{"compound": "amorphous HfO₂ surface at a coverage of 6.7 OH per nm²", "system": "surface O atom (bonded to 2 Hf, and to Hf of the adsorbate; 1.4 Å below the adsorbate-free surface's top heavy atom) beside the adsorbed product of the step O-Hf(NEtMe)3* + H2O → O-Hf(NEtMe)2(OH)* + HNEtMe (earlier: Hf(NEtMe)4 binds at O-H and loses NEtMe as HNEtMe), coverage 0.84 × 10¹⁴ cm⁻²", "method": "r²SCAN on r²SCAN+rVV10 geometries", "remark": "one small patch, and a learned potential made the glass; the product may have lower forms", "ground-state QTAIM charge of O [e]": -1.31, "atoms-in-molecules (AIM) charge on O with the core vacancy present and its charge counted [e]": -0.79}
{"compound": "hydroxylated rutile SnO₂(110) with 4.7 terminal and 4.7 bridging OH per nm²", "system": "surface O atom (bonded to H and Sn, and to Sn of the adsorbate; donating an H bond to O; 0.1 Å above the adsorbate-free surface's top heavy atom) beside the adsorbed product of the step (O)2Sn(NMe2)2* + H2O → (O)2Sn(NMe2)(OH)* + HNMe2 (earlier: Sn(NMe2)4 binds at O-H and loses NMe2 as HNMe2, then the grafted group loses NMe2 as HNMe2 to another O-H), coverage 0.78 × 10¹⁴ cm⁻²", "method": "r²SCAN on r²SCAN+rVV10 geometries", "remark": "one NMe2 had taken a further hydrogen beforehand, which the equation doesn't show; the product may have lower forms", "ground-state QTAIM charge of O [e]": -1.29, "atoms-in-molecules (AIM) charge on O with the core vacancy present and its charge counted [e]": -0.84}
{"compound": "α-cristobalite SiO₂ (101) with silanol number αOH = 4.9 nm⁻² (single silanols)", "system": "O atom (in C9H24N3O3Zr; bonded to O and C; accepting 2 H bonds from O) of the adsorbed product of the step O-Zr(NEtMe)3* + O3 → O-Zr(NEtMe)2(NMeCHMe-OOOH)* (earlier: Zr(NEtMe)4 binds at O-H and loses NEtMe as HNEtMe), coverage 0.61 × 10¹⁴ cm⁻²", "method": "r²SCAN on r²SCAN+rVV10 geometries", "remark": "the product may have lower forms; less sure, as electrons probably drifted into a level that the hole pulls down", "atoms-in-molecules (AIM) charge on O with the core vacancy present and its charge counted [e]": -0.32, "adsorbate Bader electron gain in the core-hole state (overstates charge transfer)": 0.11}
{"compound": "hexagonal lanthanum oxide", "space_group": "P3̄m1, #164", "system": "(F_O–Ge_La) defect complex, 0 charge state, on the oxygen site with 4 lanthanum neighbors between 2.37 and 2.45 Å", "method": "r²SCAN", "average net Bader charge of 2 oxygen atoms at a distance of 3.9 Å from the defect centre [e]": -1.37, "partial charge q from Bader analysis of one O atom 4.0 Å away from the defect center, the lower in signed value of 2 types there [e]": -1.44, "net Bader charge of one oxygen atom located 4.0 Å from the center of the defect, for the higher-valued of 2 kinds of site there [e]": -1.37, "average net Bader charge of 2 lanthanum atoms at a distance of 4.2 Å from the defect centre [e]": 2.09, "Bader atomic charge at a single La site (distance to defect centre: 5.3 Å) [e]": 2.09, "Bader atomic charge at a single La site (distance to defect centre: 5.4 Å) [e]": 2.09}
{"compound": "fluorinated wurtzite ZnO(10-10), with 11.9 F per nm²", "system": "O atom (bonded to Ru, and to Zn of the surface) of intact adsorbed RuO4, coverage 0.75 per nm²", "method": "r²SCAN on r²SCAN+rVV10 geometries", "remark": "the surface is metastable, as it has a lower form; less sure, as electrons probably drifted into a level that the hole pulls down", "atoms-in-molecules (AIM) charge on O with the core vacancy present and its charge counted [e]": -0.51, "adsorbate Bader electron gain in the core-hole state (overstates charge transfer)": 0.60}
{"compound": "clean (110)-oriented GaAs surface", "system": "O atom (bonded to O, and to As of the surface) of intact adsorbed O3, coverage 0.74 × 10¹⁴ cm⁻²", "method": "r²SCAN on r²SCAN+rVV10 geometries", "remark": "at best metastable, as a reacted form is lower; a bond of the surface opens; less sure, as electrons probably drifted into a level that the hole pulls down", "atoms-in-molecules (AIM) charge on O with the core vacancy present and its charge counted [e]": -0.32, "adsorbate Bader electron gain in the core-hole state (overstates charge transfer)": 0.58}
{"compound": "wurtzite BeO", "space_group": "P63mc", "system": "B on Be's site next to a vacancy of Be, charge -1, atom: O with 3 Be at 1.53 to 1.55 Å, 1.8 Å from the defect", "method": "r²SCAN", "O Bader charge q (ground state) [e]": -1.68, "Δq_Bader(O) relative to the pristine bulk [e]": 0.04}
{"compound": "clean monoclinic ZrO₂(1̄11) slab", "system": "surface O atom (bonded to 2 Zr, and to Al of the adsorbate; level with the adsorbate-free surface's top heavy atom) beside intact adsorbed AlEt3, coverage 0.75 × 10¹⁴ cm⁻²", "method": "r²SCAN on r²SCAN+rVV10 geometries", "ground-state QTAIM charge of O [e]": -1.42, "atoms-in-molecules (AIM) charge on O with the core vacancy present and its charge counted [e]": -0.86}
{"compound": "ZrSiO4", "space_group": "I41/amd", "system": "F on O's site next to a vacancy of O, charge +3, atom: O with 2 Si at 1.69 to 1.72 Å and 2 Zr at 2.38 to 2.53 Å, 1.7 Å from the defect", "method": "r²SCAN", "O Bader charge q (ground state) [e]": -1.61, "Δq_Bader(O) relative to the pristine bulk [e]": -0.13}
{"compound": "clean (110) face of TiO₂ in the rutile structure", "system": "surface O atom (bonded to 2 Ti, and to Mo of the adsorbate; 0.1 Å above the adsorbate-free surface's top heavy atom) beside reacted MoO2Cl2 (split into ClMoO2 (on O and Ti) and Cl (on Ti)), coverage 0.87 × 10¹⁴ cm⁻²", "method": "r²SCAN on r²SCAN+rVV10 geometries", "remark": "other products may be lower", "ground-state QTAIM charge of O [e]": -1.10, "atoms-in-molecules (AIM) charge on O with the core vacancy present and its charge counted [e]": -0.72}
{"compound": "clean α-Al₂O₃(11̄02) surface", "system": "surface O atom (bonded to 3 Al, and to Hf of the adsorbate; 0.2 Å above the adsorbate-free surface's top heavy atom; one of 2 alike) beside intact adsorbed HfCl4, coverage 0.82 × 10¹⁴ cm⁻²", "method": "r²SCAN on r²SCAN+rVV10 geometries", "ground-state QTAIM charge of O [e]": -1.54, "atoms-in-molecules (AIM) charge on O with the core vacancy present and its charge counted [e]": -0.91, "difference between the highest and lowest initial-state O 1s shifts of like atoms [eV]": 0.32}
{"compound": "bixbyite indium oxide", "system": "(Hf_In–Zn_In) defect complex, charge 0, on the In site with 6 O at 2.13 to 2.23 Å and the In site with 6 O at 2.18 Å, atom: O with 1 Hf at 2.12 Å, 2 In at 2.13 to 2.19 Å and 1 Zn at 2.24 Å, 2.1 Å from the defect", "method": "r²SCAN", "O Bader charge q (ground state) [e]": -1.31, "Δq_Bader(O) relative to the pristine bulk [e]": -0.02}